Q: What does PBEsol give for a slab cut parallel to the (110) plane of PtHg (ca. 8 Å thick)?
A: The workfunction is 4.87 eV.

Task: estimate the PET-OMAD-S (machine-learned potential) result for Si substituting for Cu in infinite-layer SrCuO2 [P4/mmm] (1 in 8).
Answer: ΔE_sub -4.97 eV

Task: estimate the r2SCAN+SOC result for Zr3NbTa2Au4 [Amm2].
Answer: electronic DOS in a window of about ±0.4 eV centered on the Fermi energy 0.775 states/eV per atom

Task: estimate the r2SCAN+D3(BJ) result for a 2D form of Ta2Te3 [P21/m] (1L).
Answer: mean nearest-neighbour (NN) spacing 2.766 angstrom, vertical height h between the lowest and highest atoms 4.088 angstrom, lattice parameter a 3.558 angstrom and cell parameter along the b axis 10.27 angstrom

Q: What does r²SCAN give for a substitutional tin impurity at the aluminum site (SnAl) (site 1 of 3) in In3Ga2Al3As8 [Cm] (substitution level 1/9)?
A: The lattice parameter a is 13.81 angstrom, the cell parameter along the b axis is 4.144 angstrom, the unit-cell edge length c is 14.34 angstrom, the average bond length at the dopant site (4 nearest neighbors) is 2.635 angstrom and the relative change in volume per atom is 1.702 %.

Task: estimate the SevenNet-0 (machine-learned potential) result for Sr2Zr2Sb2OF2 [I4/mmm].
Answer: G_VRH 31.87 GPa, Young's modulus (Voigt–Reuss–Hill average) 83.74 GPa, elastic stiffness constant C11 181.1 GPa, elastic stiffness constant C12 97.86 GPa, elastic stiffness constant C13 47.03 GPa and elastic stiffness constant C33 62.25 GPa

Q: What does r²SCAN give for the (001) surface of NiCu3 [Pmmn] (thickness t = 17.2 Å)?
A: The electronic DOS in a window of about ±0.2 eV centered on the Fermi energy is 0.428 states/eV per atom.

Q: What does r²SCAN give for Ti2WRu [P4/mmm]?
A: The electronic DOS in a window of about ±0.2 eV centered on the Fermi energy is 0.750 states/eV per atom and the average vF is 5.173 10⁵ m/s.

Q: What does SevenNet-l3i5 (machine-learned potential) give for MgFe6Ge4 [R-3m]?
A: The volume per atom is 13.3 Å^3/atom.

Task: estimate the HSE06 result for Na3N [Pm-3m].
Answer: electronic DOS in a window of about ±0.4 eV centered on the Fermi energy 0.594 states/eV per atom

Q: What does MEAM (force field) give for the (001) surface of Pd4Cu5 [Immm] (10.6 Å film)?
A: The surface formation energy is 1.77 J m⁻².

Task: estimate the PBEsol result for the (100) surface of Pb5SSe3Te [I4mm] (thickness t = 4.3 Å).
Answer: E_vac − E_CBM 3.38 eV

Q: What does r²SCAN give for the (111) surface of La2NiGa6 [Fm-3m] (thickness t = 15.3 Å)?
A: The mean nearest-neighbour (NN) spacing is 2.628 angstrom, the geometric slab thickness excluding atomic radii is 12.95 angstrom and the shortest interatomic distance is 2.466 angstrom.

Task: estimate the r2SCAN+D3(BJ) result for TiSn3S7Se [Pm].
Answer: calculated band gap 0.38 eV

Q: What does PBEsol give for a substitutional bismuth impurity at the germanium site (BiGe) (next to 3 Hf and 6 Ru) in HfRuGe [Cc] (substitution level 1/12)?
A: The electronic DOS in a window of about ±0.4 eV centered on the Fermi energy is 0.369 states/eV per atom.

Task: estimate the HSE06 result for the (100) surface of ordered Sb2Se0.5Te2.5 [Imm2] (thickness t = 4.3 Å) (remark: doubtful).
Answer: electronic DOS in a window of about ±0.2 eV centered on the Fermi energy 0.277 states/eV per atom